Calculated properties

Calculations on antipolar Pbca-Hf0.5Zr0.5O2 with 6.25% of the host cations replaced by yttrium and 1.56% of the oxygen sites left vacant to compensate (clamped to the polar phase's (111) plane at +3% biaxial strain, in its own lowest orientation, one quasi-random Hf15Zr15Y2O63 cell) with DFT (r2SCAN) (remark: not checked against measurements) yield a shortest edge of the pseudocubic cell of 5.124 Å, a middle edge of the pseudocubic cell of 5.164 Å and a longest edge of the pseudocubic cell of 5.315 Å.
With hybrid DFT (HSE06), we obtain for tetragonal (P42/nmc) HfO2 with Ta on 12.5% of the cation sites and N on 6.25% of the anion sites (stress-free, one quasi-random Hf28Ta4O60N4 cell) (remark: not checked against measurements; the tetragonal cell is distorted, and is tetragonal only on average) a shortest edge of the pseudocubic cell of 5.076 Å, a middle edge of the pseudocubic cell of 5.079 Å and a longest edge of the pseudocubic cell of 5.229 Å.
With DFT (r2SCAN), we obtain for vacancy-compensated antipolar Pbca-ZrO2 (6.25 cation% Gd, 3.12 cation% Ge, 1.56% of O sites vacant) (stress-free, one quasi-random Zr29Gd2GeO63 cell) (remark: not checked against measurements) a shortest edge of the pseudocubic cell of 5.073 Å, a middle edge of the pseudocubic cell of 5.101 Å and a longest edge of the pseudocubic cell of 5.278 Å.
Calculations on Hf0.5Zr0.5O2, tetragonal, S.G. P42/nmc, 6.25% of cation sites occupied by Te (stress-free, one quasi-random Hf15Zr15Te2O64 cell) with r2SCAN+rVV10 (remark: not checked against measurements) yield a shortest edge of the pseudocubic cell of 5.091 Å, a middle edge of the pseudocubic cell of 5.093 Å and a longest edge of the pseudocubic cell of 5.222 Å.